First-principles data

Q: What does PBEsol ΔSCF on r²SCAN+rVV10 geometries give for a C atom (in C8H10O2Ru; bonded to O and Ru, and to 3 Mo of the surface; one of 2 alike) of reacted tricarbonyl(2,3-dimethylbutadiene)ruthenium (split into C8H10O2Ru (on Mo) and CO (on Mo)) on bare Mo(110) (coverage 0.89 per nm²) (remark: not checked against measurements; other products may be lower)?
A: The C 1s core-level shift (work function of the adsorbate-free surface added) with respect to C bound to O and Ru in gaseous Ru(dmbd)(CO)3 is -3.49 eV.

Task: estimate the scalar-relativistic r²SCAN result for a two-atom system of uncharged In and Bi in free space (different orbitals for different spins, lowest state found).
Answer: number of spin-up minus spin-down electrons with the atoms 1.8 Å apart 0.00, number of spin-up minus spin-down electrons with the atoms 2 Å apart 0.00, number of spin-up minus spin-down electrons with the atoms 2.2 Å apart 2, number of spin-up minus spin-down electrons with the atoms 2.4 Å apart 2 and number of spin-up minus spin-down electrons with the atoms 2.6 Å apart 2

Task: estimate the RPBE//r²SCAN+rVV10 result for MoCl5 adsorbed on clean Ru(0001) (1.01 nm² of surface per supercell) (remark: not checked against measurements).
Answer: E_ads of the molecule (negative = bound) -3.00 eV

Task: estimate the LC-ωPBE-D3(BJ)/SMD//B3LYP-D4 result for the conversion of H2O and Ge(OH)(GeH3)(SiH3)2 to Ge(OH)2(GeH3)(SiH3) and SiH4 in an aqueous medium (non-ionized species at 1 mol·L⁻¹ in pure water, solvent not modeled explicitly) (remark: checked against only a few measurements).
Answer: reaction Gibbs energy ΔrG at 25 °C -18.3 kJ mol⁻¹

Task: estimate the LDA on r²SCAN+rVV10 geometries result for a shorted capacitor of polar (Pca21) ZrO2 (001) between Ti(0001) electrodes (8 cation planes thick, hcp Ti strained to fit the film, abrupt single-domain model, polarization counted from cubic fluorite) (remark: not checked against measurements; the film became distorted at an interface).
Answer: E⊥ in the film (normal to the film plane, negative if opposing P) -0.3 MV/cm

Q: What does rev-vdW-DF2//r²SCAN+rVV10 give for HfCl4 adsorbed on α-cristobalite SiO2(101) with 4.9 F per nm² (intact molecule, surface coverage 0.61 nm^-2) (remark: not checked against measurements)?
A: The Ead (negative values indicate attraction to the surface) is -0.31 eV.

Task: estimate the r²SCAN+rVV10//rev-vdW-DF2 result for Ir(211) with adsorbed cyclo-C(CHCH2)CHCHCHCH (remark: the same calculation in rev-vdW-DF2 missed its lab check).
Answer: E_f (vs. CH4(g), H2(g)) 5.05 eV

Q: What does r2SCAN give for an interstitial Hf atom in 4H-SiC (minimum-energy geometry along the jump path) (remark: a rival form or path lies close; not checked against measurements)?
A: The P_min (q = +4, EF at VBM), lowest principal value of the elastic dipole tensor Pij (P > 0 for expansion) is 2.4 eV, the intermediate principal component of the defect elastic dipole in charge state +4, Fermi energy at the valence-band maximum, positive for a defect that expands the host is 38.6 eV and the largest principal value of the elastic dipole tensor in charge state +4 with the Fermi level at the VBM (positive for lattice expansion) is 41.9 eV.

Task: estimate the PBEsol result for the coincidence interface of W(110) with Al-terminated α-Al2O3(0001) (11:4 coincidence cell, rotation angle 7.1°, Al2O3 strained by 3% and -3.4%) (remark: not checked against measurements; an idealized interface; the partner is strained, as a thick film wouldn't be; its electronic or magnetic state is unsure).
Answer: energy per unit area to cleave the W just behind its interfacial layer 7.03 J/m2

Task: estimate the r2SCAN result for an O atom (bonded to 1 In and 2 Ga; 2.55 Å from the defect) at an O vacancy holding one H (charge -1; as H on metal; the missing O was bonded to 1 In, 1 Ga and 2 Zn; nearest metals Ga at 1.9 Å, Zn at 2.1 Å, In at 2.3 Å, Ga at 2.4 Å and Zn at 2.5 Å) in a-InGaZnO4 obtained at a quenching rate of 270 K ps⁻¹ (remark: such values missed their lab check; a learned potential made the glass; metals trap two of the electrons, and in HSE06 such forms are almost never as stable as charge +1).
Answer: ¹⁷O C_Q -5.16 MHz and asymmetry ηQ of the quadrupole coupling tensor 0.85

Task: estimate the ωB97M-V//ωB97X-D3(BJ) result for the gas-phase dissociative electron attachment e⁻ + C5F10O → CF3C(O)C(CF3)2 + F⁻ (parent molecule: perfluoro(3-methyl-2-butanone)) (remark: not checked against measurements).
Answer: reaction threshold energy from thermochemistry at 0 K 1.11 eV

Task: estimate the r2SCAN result for an interstitial F atom in cubic In2O3 (defect charge of -1).
Answer: on-site IFC of F (softest axis) 4.9 eV/Å², F self-force constant in the principal direction of intermediate stiffness 11.4 eV/Å² and on-site IFC of F (stiffest axis) 11.4 eV/Å²

Q: What does rev-vdW-DF2 give for the band of the Mo-O stretch of O bonded to two Hf and Mo (one mode per cell) at the reacting site after the step MoO2Cl2 → MoO2Cl* + Cl* on bare monoclinic HfO2(-111) (1.3 nm² cell) (remark: not checked against measurements; the product may have lower forms)?
A: The infrared band strength per cell for out-of-plane polarisation is 38 km/mol.

Q: What does RPBE on rev-vdW-DF2 geometries give for one calcium atom on an unsupported 1H-NbS2 monolayer with a pair of sulfur vacancies stacked directly above one another in the two faces (remark: not checked against measurements; a trap on the path costs more to leave)?
A: The activation energy for penetration of the sheet from the site where it lands is 2.56 eV.

Q: What does r²SCAN-D4//ωB97X-D3(BJ) give for gaseous MnBr(CO)2⁻ (quartet, anion of: bromodicarbonylmanganese) (remark: the doublet is spin-contaminated, so the true gap may differ much; a ground state's spin is unsure)?
A: The electronic spin-state splitting E_doublet − E_quartet is -0.06 eV.

Q: What does r2SCAN give for an O atom (bonded to 2 Ga and 2 Zn; 3.55 Å from the defect) at an O vacancy holding one H (charge +1; as H on metal; the missing O was bonded to 1 Ga and 3 Zn; nearest metals Ga at 1.8 Å, Zn at 1.9 Å, Zn at 2.4 Å, Zn at 3.0 Å and Zn at 3.2 Å) in amorphous GaZnO_x (Ga/Zn = 1/2) (remark: such values missed their lab check; a learned potential made the glass)?
A: The ¹⁷O C_Q is 3.67 MHz and the asymmetry ηQ of the quadrupole coupling tensor is 0.36.

Q: What does RPBE give for cobalt substituted for silicon at the (011) twin boundary in C54-structured TiSi2 (area per solute 1.13 nm², axis convention a < b < c) (remark: not checked against measurements)?
A: The free-surface minus interface segregation energy per solute atom (Rice-Wang, negative = embrittling), with the most stable site on either fracture surface is -1.04 eV.

Q: What does r2SCAN give for an O vacancy with 2 N in place of 2 O beside it near the interface of amorphous SiO2 on amorphous InGaZnO4 (1.3 Å into the a-InGaZnO4 from interface 1) (remark: one site in one model; one charge is only metastable; the same calculation in HSE06 missed its lab check)?
A: The (0/-2) charge transition level above the VBM of amorphous InGaZnO4 is 2.57 eV.

Q: What does r2SCAN give for an excess La atom in non-crystalline AlN (charge state +2, ground-state site in each structural model, averaged over models) (remark: this method missed its lab check; a learned potential made the glass; charge or spin leaves the guest in some cells)?
A: The distance between La and the closest atom is 2.38 angstrom.

Task: estimate the HSE06+D3(BJ) result for an O dangling bond (backed by one Si) near the interface of amorphous SiO2 on monolayer MoS2 (0.5 Å into the amorphous SiO2 from interface 1) (remark: one site in one model; a metastable level; includes a wider rearrangement of the stack; not converged with the cell's size; this method missed its lab check).
Answer: (+1/0) charge transition level above the VBM of monolayer MoS2 1.26 eV, transition level below conduction band of monolayer MoS2 (+1/0) 0.86 eV, (+1/0) charge transition level above the VBM of amorphous SiO2 3.96 eV, trap level (+1/0) below EC of a-SiO2 3.51 eV, (0/-1) charge transition level above the VBM of monolayer MoS2 0.78 eV and transition level below conduction band of monolayer MoS2 (0/-1) 1.34 eV

Q: What does PBEsol ΔSCF on r²SCAN+rVV10 geometries give for an Al atom (bonded to C and 2 Cl, and to Si of the surface) of intact adsorbed AlMeCl2 on clean Si(100)-p(2×2) with buckled dimers (adsorbate coverage of 0.85 per nm²) (remark: its lab check passed, but had no case like this; its calibration, in a metal, may not carry over; at best metastable, as a reacted form is lower)?
A: The Al 2p3/2 binding energy (referenced to the vacuum level of the adsorbate-free surface, calibrated to one measured line) is 79.20 eV.

Q: What does ωB97M-V/SMD//B3LYP-D4 give for the first intermediate in the aqueous cleavage of the Si-N bond of Si(NH2)(OH)2-NH2 (a cluster model of silicon nitride) by water (3 further explicit waters, in pure water, associative path; at this point: adduct)?
A: The Wiberg bond index of the Si–N bond to the leaving group is 0.42, the net atomic charge of the silicon centre from intrinsic atomic orbitals is 1.78 e and the intrinsic atomic orbital (IAO) charge of the departing nitrogen is -0.77 e.

Task: estimate the r²SCAN+rVV10 with HSE06 band edges result for an interstitial Zn atom in AlSb [F-43m, cubic] (remark: a charge may not be stable; a lower state may be missing; spin-orbit coupling matters here, and is left out).
Answer: (2+/+) charge transition level above the VBM 0.20 eV and (2+/+) charge transition level below the CBM 1.56 eV

Q: What does optB88-vdW//r²SCAN+rVV10 give for the reaction SiMe3(NHSiMe3) → SiMe3* + NHSiMe3* (SiMe3(NHSiMe3) = hexamethyldisilazane) on TiN (100), bare (1.16 nm² of surface per supercell) (remark: r2SCAN+rVV10 missed its lab check on barriers; crowded by its periodic images)?
A: The barrier height measured from the adsorbed state is 1.39 eV and the ETS relative to the separated reactants is 0.40 eV.